B3LYP-D4/C-PCM with no outer waters predicts that [Ni(C₆H₆NO₆)(H₂O)₂]⁻ dissolved in water (octahedral, triplet, ligand bound by 1 amine N and 3 carboxyl O; ligand, in any protonation state: nitrilotriacetate) has a O-H bond length of the most positive H of 0.971 Å, a zero-point energy of 474.7 kJ/mol and a coordination number of Ni of 6.
B3LYP-D4/C-PCM with no outer waters gives the aqueous [Zr(H₃SiO₄)(OH)(H₂O)₆]²⁺ ion (dodecahedral, singlet, ligand bound by 1 O, protonated at O ×3; ligand, in any protonation state: silicate) a O-H bond length of the most positive H of 0.971 Å, a zero-point energy of 554.6 kJ/mol and a coordination number of Zr of 8.
B3LYP-D4/C-PCM with no outer waters predicts that aqueous [Hf(H3SiO4)(OH)5]²⁻ (octahedral, singlet, ligand bound by 1 O, protonated at O ×3; ligand, in any protonation state: silicate) has a O-H bond length of the most positive H of 0.968 Å, a zero-point energy of 283.3 kJ/mol and a coordination number of Hf of 6.
B3LYP-D4/C-PCM with no outer waters predicts that aqueous [Sr(C5H7O2)(H2O)6]⁺ (dodecahedral, singlet, ligand bound by 2 carbonyl O; ligand, in any protonation state: acetylacetonate) has a O-H bond length of the most positive H of 0.969 Å, a zero-point energy of 654.6 kJ/mol and a coordination number of Sr of 8.
B3LYP-D4/C-PCM with no outer waters predicts that [In(C₂O₄)(H₂O)₄]⁺(aq) (octahedral, singlet, ligand bound by 2 carboxyl O; ligand, in any protonation state: oxalate) has a O-H bond length of the most positive H of 0.974 Å, a zero-point energy of 328.7 kJ/mol and a coordination number of In of 6.
B3LYP-D4/C-PCM with no outer waters predicts that aqueous-phase [Cu(C₂H₃O₂)₂(H₂O)₃] (square pyramidal, doublet, ligand bound by 2 carboxyl O; ligand, in any protonation state: acetate) has a O-H bond length of the most positive H of 0.971 Å, a zero-point energy of 459.3 kJ/mol and a coordination number of Cu of 5.
B3LYP-D4/C-PCM with no outer waters predicts that the aqueous [Ru(C₂H₄NO₂)(H₂O)₄]²⁺ ion (octahedral, doublet, ligand bound by 1 amine N and 1 carboxyl O; ligand, in any protonation state: glycinate) has a O-H bond length of the most positive H of 0.974 Å, a zero-point energy of 459.1 kJ/mol and a coordination number of Ru of 6.
B3LYP-D4/C-PCM with no outer waters predicts that aqueous [Ni(C2H6O2)(H2O)4]²⁺ (octahedral, triplet, ligand bound by 2 alcohol OH, protonated at coordinated alcohol O ×2; ligand, in any protonation state: ethylene glycol) has a O-H bond length of the most positive H of 0.972 Å, a zero-point energy of 493.1 kJ/mol and a coordination number of Ni of 6.
B3LYP-D4/C-PCM with no outer waters predicts that [Si(C₂H₃O₂)(OH)₄]⁻ dissolved in water (trigonal bipyramidal, singlet, ligand bound by 1 carboxyl O; ligand, in any protonation state: acetate) has a O-H bond length of the most positive H of 0.968 Å, a zero-point energy of 286.2 kJ/mol and a coordination number of Si of 5.
B3LYP-D4/C-PCM with no outer waters predicts that the aqueous [Ni(NH₃)₄(H₂O)₂]²⁺ ion (octahedrally coordinated, triplet spin state) has a O-H bond length of the most positive H of 0.971 Å, a zero-point energy of 529.1 kJ/mol and a coordination number of Ni of 6.
B3LYP-D4/C-PCM with no outer waters gives the aqueous [Zr(C₂H₅NO₂)(OH)₂(H₂O)₄]²⁺ ion (distorted dodecahedral, singlet, ligand bound by 2 carboxyl O, protonated at amine N; ligand, in any protonation state: glycinate) a O-H bond length of the most positive H of 0.971 Å, a zero-point energy of 546.8 kJ/mol and a coordination number of Zr of 8.
B3LYP-D4/C-PCM with no outer waters gives the aqueous [Fe(C₃H₆NO₃)(H₂O)₄]²⁺ ion (octahedral, sextet, ligand bound by 1 alcohol O and 1 carboxyl O, protonated at amine N; ligand, in any protonation state: L-serinate) a O-H bond length of the most positive H of 0.972 Å, a zero-point energy of 534.0 kJ/mol and a coordination number of Fe of 6.
B3LYP-D4/C-PCM with no outer waters predicts that aqueous [Ce(C2H4NO2)(H2O)7]²⁺ (tricapped trigonal prismatic, doublet, ligand bound by 2 carboxyl O; ligand, in any protonation state: glycinate) has a O-H bond length of the most positive H of 0.970 Å, a zero-point energy of 615.0 kJ/mol and a coordination number of Ce of 9.
B3LYP-D4/C-PCM with no outer waters predicts that aqueous-phase [Sn(HO₂)₂(OH)₂(H₂O)₂] (octahedral, singlet, ligand bound by 2 O, protonated at O ×2; ligand, in any protonation state: peroxide) has a O-H bond length of the most positive H of 0.973 Å, a zero-point energy of 288.3 kJ/mol and a coordination number of Sn of 6.
B3LYP-D4/C-PCM with no outer waters gives aqueous C2H8O7P2 (singlet, closed by a hydrogen bond from an acidic OH to another of its oxygens, protonated at alcohol O and phosphoryl O ×4; ligand, in any protonation state: 1-hydroxyethane-1,1-diphosphonate) a O-H bond length of the most positive H of 0.976 Å and a zero-point energy of 336.8 kJ/mol.
B3LYP-D4/C-PCM with no outer waters predicts that aqueous [Cu(C3H5NO2S)(H2O)]⁻ (distorted T-shaped, singlet, ligand bound by 1 amine N and 1 thiol S; ligand, in any protonation state: L-cysteinate) has a O-H bond length of the most positive H of 0.971 Å, a zero-point energy of 293.9 kJ/mol and a coordination number of Cu of 3.